C at the Σ7 (111) twist grain boundary in fcc Cu, 0.86 at/nm² of solute / r2SCAN meta-GGA (remark: this method missed its lab check) / E_seg at the most stable site (reference: most stable site in bulk Cu, negative = bound) -0.58 eV